{"formula": "CsCl-structured RuAl(110) on both sides of 3.2 N atoms per square nanometre", "case": "stacking from bottom to top, close-packed rows parallel", "xc": "r2SCAN", "remark": "an idealized interface; a lower structure may exist", "Q_Bader/A of the N [e/nm²]": -5.6}
{"formula": "interstitial O2 in amorphous In-Zn-O (In:Zn = 1:3)", "case": "site adjoining a void, optimized at q = 0 to O2 of spin multiplicity 3, one O with no M–O bond, the other with a 2.27 Å bond to Zn, εF at the CBM, chemical potential set by O2 gas", "xc": "r2SCAN", "remark": "a learned potential made the glass; not checked against measurements, and a related check on crystals missed; without dispersion; one site in one model; includes a lasting rearrangement of the glass", "energy required to form the defect in charge state -2 [eV]": 0.26}
{"formula": "amorphous HfO2 with 6.7 OH/nm²", "case": "tetrakis(dimethylamido)hafnium adsorbed on a full inhibitor layer of hexanethiol (bound by HexSH + OH* → C6H13S* + H2O; 4.2 per nm²), 1.19 nm² of surface per supercell", "xc": "r2SCAN+rVV10", "remark": "not checked against measurements; one patch of a glass that a learned potential made", "non-dissociative adsorption energy (negative if bound) [eV]": -0.74}
{"formula": "reaction AlH(N(CH3)2)* → Al(N(CH3)2)* + H* on Al-terminated γ-TiAl(110)", "xc": "optB88-vdW//rev-vdW-DF2", "remark": "this method puts whole depositions too far uphill", "reaction energy for separately adsorbed reactants and products [eV]": -0.01}
{"formula": "Rh(acac)3 adsorbed on hydroxylated α-Al2O3(0001), with 15.3 bridging OH per nm²", "case": "adsorbed without dissociation, 0.73/nm²", "xc": "r2SCAN+rVV10", "remark": "not checked against measurements", "adsorption energy E_ads (negative = exothermic) [eV]": -0.91}
{"formula": "a free-standing (001) film of 6 cation layers cut from polar orthorhombic (Pca21) Hf0.5Zr0.5O2", "case": "polar axis c, Hf and Zr in alternate planes, with 1 HCl taken up on each face per 26 Å² cell, faces named by its polarization as cut", "xc": "one-shot HSE06 on r2SCAN+rVV10 orbitals and geometries", "remark": "not checked against measurements", "energy of the parent bulk crystal relative to the bulk monoclinic (P21/c) phase [meV per cation]": 66.7}
{"formula": "amorphous Si3N4 surface with 4.3 NH2 nm⁻² and 4.3 NH nm⁻²", "case": "reaction N-H* + MoO2Cl2 → N-MoO2Cl* + HCl at a full inhibitor layer of benzoic acid (bound by PhCOOH + NH2* → C7H5O2* + NH3; 4.3 per nm²), 1.16 nm² of surface per supercell", "xc": "r2SCAN+rVV10", "remark": "not checked against measurements; an unconfirmed saddle; its edge-sharing tetrahedra may be unusually reactive; one patch of a glass that a learned potential made; the slab has a lower form", "apparent barrier (transition state vs. separated reactants) [eV]": 1.89, "Ea from the adsorbed state [eV]": 2.31}
{"formula": "gaseous MoCp(NO)", "case": "name: (cyclopentadienyl)(nitrosyl)molybdenum", "xc": "B2GP-PLYP-D3(BJ)//ωB97X-D3(BJ)", "remark": "not checked against measurements; spin-contaminated", "VDE of the anion [eV]": 1.70}
{"formula": "TiO2 in the rutile structure with Te occupying 1 of the Ti sites in 16 formula units", "case": "stress-free, space group Fmm2, the ideal rutile cell's axes a ≤ b", "xc": "PBEsol on r2SCAN+rVV10 geometries", "remark": "not checked against measurements; its symmetry isn't settled", "mean O Born charge Z* parallel to a [e]": -3.14, "average Z*bb(O) [e]": -3.14, "mean Z*cc(O) [e]": -3.81}
{"formula": "amorphous In-Ga-Zn-O (In:Ga:Zn = 2:1:1)", "case": "In atom (bonded to 5 O at 2.07 to 2.20 Å), defect-free quenched configuration #5", "xc": "LAK on r2SCAN geometries", "remark": "such values missed their lab check, which had only other elements; a learned potential made the glass", "¹¹⁵In quadrupolar coupling constant C_Q [MHz]": 167}
{"formula": "4H-SiC(0001), with one H on each top Si atom", "case": "etch step (*C)3SiH + HF(g) + HF(g) → (*C)3SiF + HF(g) + H2(g) (HF replacing H, with a second HF as the proton's relay), 0.98 nm² cell", "xc": "transition-state theory on r2SCAN+rVV10", "remark": "this method missed its lab check on barriers; on the hexagonally stacked one of this polytype's two terraces", "log₁₀[k(25 °C)/s⁻¹] for reaction from the adsorbed complex": -12.8, "log₁₀[k(250 °C)/s⁻¹] for reaction from the adsorbed complex": -2.9, "log₁₀[k(600 °C)/s⁻¹] for reaction from the adsorbed complex": 2.3}
{"formula": "tetragonal (P42/nmc) ZrO2 with Y on 12.5% of the cation sites and Ta on 12.5% of the cation sites", "case": "stress-free, one quasi-random Zr24Y4Ta4O64 cell", "xc": "r2SCAN+rVV10", "calculated density [g/cm3]": 6.558, "ω_eff of the polar phonons [cm^-1]": 243}
{"formula": "amorphous SiO2 with 4.1 OH per nm²", "case": "reaction O-[C5H13O2Si]* + Hf(OtBu)4 → O-Hf(OtBu)3* + [C5H13O2Si]OtBu (Hf(OtBu)4 = tetrakis(tert-butoxo)hafnium) at a full inhibitor layer of trimethoxy(propyl)silane (bound by Si(nPr)(OMe)3 + H* → SiC5H13O2* + CH4O; 2.8 per nm²), less one molecule per cell,, 1.45 nm² cell", "xc": "HSE06-D3(BJ)//r2SCAN+rVV10", "remark": "not checked against measurements; one patch of a glass that a learned potential made; the slab has a lower form", "ΔE_rxn (separated reactants → adsorbed products) [eV]": 0.63}
{"formula": "gaseous Mo(acac)2", "case": "name: bis(acetylacetonato)molybdenum", "xc": "binary-encounter-Bethe (BEB) theory on Hartree-Fock orbitals with an ωB97M-V threshold", "remark": "not checked against measurements; Hartree-Fock's electronic state may differ from DFT's", "total electron-impact ionization cross section at 8 eV [Å²]": 0.204, "total electron-impact ionization cross section at 10 eV [Å²]": 0.881, "total electron-impact ionization cross section at 12 eV [Å²]": 2.09, "total electron-impact ionization cross section at 15 eV [Å²]": 4.44, "total electron-impact ionization cross section at 20 eV [Å²]": 10.7, "total electron-impact ionization cross section at 30 eV [Å²]": 20.8}
{"formula": "the gas-phase ligand exchange Pt(CH3)2(cod) + BH3 → PtH(CH3)(cod) + BH2CH3", "case": "cod: 1,5-cyclooctadiene", "xc": "ωB97X-D3(BJ)", "length of the reacting Pt–C bond in the first reactant [angstrom]": 2.06, "Mayer bond index for the Pt-C bond that reacts in the first reactant": 0.93, "first reactant's Hirshfeld charge on platinum [e]": 0.36, "r(B-H) for the reacting bond of reactant 2 [angstrom]": 1.20, "Mayer bond order of the reacting B-H bond in the second reactant": 0.98, "Hirshfeld charge on B in the second reactant [e]": 0.18}
{"formula": "2H-MoS2 (P63/mmc) with a substitutional Ta_Mo density of 3.7×10²⁰ cm⁻³ (2% of the Mo sublattice)", "case": "neutral dopants periodically arranged in the layered bulk, cell fixed to the undoped r2SCAN+rVV10 one, spin-orbit interaction omitted", "xc": "LAK on r2SCAN+rVV10 geometries", "remark": "the same calculation in HSE06 missed its lab check", "theoretical Eg(charged) − Eg(neutral) for the undoped host with as many holes in jellium [eV]": 0.002, "optical effective mass m*_opt of the dopant-free host with as many holes and a uniform neutralizing background [m₀]": 0.781, "bare plasma energy of the undoped host with the same number of holes in jellium [eV]": 0.807}
{"formula": "hydrogenated amorphous silicon, with 10% H (modelled as H12Si108)", "case": "reaction Si-Si + H2 → Si-H + H-Si of one molecule with one Si-Si bond, at one 2.43 Å bond picked for a low product, with the attacked Si bonded to 4 Si, and the leaving Si to 4 Si at angles of 62°, 91° and 119° to the bond", "xc": "r2SCAN+rVV10", "remark": "a learned potential made the glass; some cells of the glass have a lower form", "ZPE(pre-reaction complex) − ZPE(free molecule) − ZPE(empty glass) [eV]": 0.09, "ZPE correction to ΔE_rxn (relative to the separated gas molecule and glass) [eV]": 0.14}
{"formula": "aqueous [Al(C6H4NO2)(H2O)4]²⁺ ion", "case": "octahedral, singlet, ligand bound by 1 carboxyl O and 1 ring N; ligand, in any protonation state: picolinate", "xc": "B3LYP-D4/C-PCM with no outer waters", "Al–O(carboxyl) bond length [angstrom]": 1.853, "Al–N(ring) distance [angstrom]": 1.987, "shortest Al–O(water) distance [angstrom]": 1.902, "longest Al–OH2 bond length [angstrom]": 1.941}
{"formula": "reaction CoCp(CO)2* → Co(cyclo[CCHCHCHCH])(CO)2* + H* on Al/Co-terminated CoAl(110)", "xc": "optB88-vdW//rev-vdW-DF2", "remark": "the same calculation in rev-vdW-DF2 missed its lab check; the program warned about an electronic state; it probably has a faster way to split", "Ea from the adsorbed reactant [eV]": 0.45}
{"formula": "InAl7N8", "sg": "Cm", "case": "substitutional cadmium impurity at the aluminum site, chemically ordered alloy, 2a site, 4 N neighbors, mean bond length 1.91 Å", "xc": "DD-RSH-CAM", "remark": "a lower state may be missing; this method missed its lab check", "charge-state transition level (0/+) referenced to the VBM [eV]": 0.56, "charge-state transition level (0/+) under the CBM [eV]": 4.67, "charge-state transition level (-/0) referenced to the VBM [eV]": 1.44, "charge-state transition level (-/0) under the CBM [eV]": 3.78}
{"formula": "amorphous In-Ga-Zn-O (In:Ga:Zn = 1:3:2)", "case": "O atom (bonded to 2 In and 1 Ga; 3.24 Å from the defect) at interstitial H (charge -1; as H on metal; nearest metals In at 1.8 Å, Zn at 2.0 Å, In at 2.8 Å, Ga at 2.9 Å and Zn at 3.2 Å)", "xc": "LAK on r2SCAN geometries", "remark": "such values missed their lab check; a learned potential made the glass; usually not the lowest form at this charge", "electric quadrupole coupling constant C_Q of the O-17 nucleus [MHz]": 3.04}
{"formula": "H-passivated Si(001)-2×1, except at the reaction site, with a single Sn atom in the closest non-bonded top-layer site of the same type", "case": "reaction SiH2Cl2(g) → SiH2Cl* + Cl* (dissociative adsorption) at the two atoms of one dimer (bare Si and bare Si), slab model with a 2.36 nm² lateral cell", "xc": "r2SCAN+rVV10", "R(Si-Si) in the transition-state geometry, new bond [angstrom]": 3.01, "R(Cl-Si) in the transition-state geometry, new bond [angstrom]": 2.39, "TS bond length of the Si–Cl bond that is cleaved [angstrom]": 2.17, "lower limit of the transition-state imaginary frequency [cm^-1]": 58}
{"formula": "amorphous Ta2O5", "case": "reaction Ta-O + H2O → Ta-OH + H-O of one molecule with one Ta-O bond, at one 1.92 Å bond picked for a low product, with the attacked Ta bonded to 6 O, and the leaving O to 2 Ta at an angle of 143° to the bond", "xc": "r2SCAN+rVV10", "remark": "barely checked against measurements; a learned potential made the glass; probably about 0.2 eV too low, to judge by coupled cluster on molecules; the search is unsure in glasses with a metal; the attacked bond doesn't fully break", "relative TS energy ΔETS (w.r.t. the gas-phase reactant and guest-free glass) [eV]": 0.28}
{"formula": "bare molybdenum(110)", "case": "reaction MoO2Br2 → MoO2Br* + Br* at a full inhibitor layer of acetylacetone (enol) (bound by Hacac → C5H7O2* + ½ H2; 3.3 per nm²), lateral cell area 1.54 nm², under 10 Pa of gas", "xc": "transition-state theory on rev-vdW-DF2//r2SCAN+rVV10", "remark": "not checked against measurements; from a constrained structure, not a true saddle; the adsorbed precursor is ionized, so this holds only at about one per cell; the inhibitors move aside, over an unknown barrier; the top may be a constrained point on the way into the layer; with estimated vibrations", "log10 of the first-order rate constant for reaction of the adsorbed species, in s⁻¹, at 400 °C": -5.0}